Compound, Symmetry, expt., Method, Heat of formation [eV atom⁻¹]
ordered HgTe0.5S0.5, "I-42d, no. 122", -, r²SCAN+rVV10, -0.17
LiMgIrAl, "F-43m, no. 216", -, r2SCAN, -0.44
Rb2P2S6, "Immm, no. 71", -, r²SCAN+rVV10, -0.82
KBr2Cl, "P4/nmm, no. 129", -, r²SCAN+rVV10, -1.12
KIBrCl, "C2/m, no. 12", -, r²SCAN+rVV10, -1.15
AgI2, "C2/m, no. 12", -, r²SCAN+rVV10, -0.14
Cs2NaInF6, "Fm-3m, no. 225", -, r2SCAN, -3.02
LiMnSb, "P4/nmm, no. 129", -, r²SCAN+rVV10, -0.50
TiBe2, Fd-3m, -, r2SCAN, -0.25
chalcopyrite zinc tin diarsenide, -, formation enthalpy = -58.6 kJ/mol, HSE06, -0.26
ReIrSi2, "P2_1, no. 4", -, r2SCAN, -0.43
ordered Rb0.5Li1.5O, "C2/m, no. 12", -, r2SCAN, -1.70